DFT results

According to DFT (r2SCAN), CrPd2Au6(100) surface (No. 12) (11.5 Å thick film) (remark: not the ground state) has a magnetization M of 0.48 Bohr magnetons per atom.

At the r2SCAN+D4 level, a Na substitutional on Bi in Bi2Si3O9 (No. 176) (sublattice concentration 1/4) shows an energy of substitution of 2.64 eV.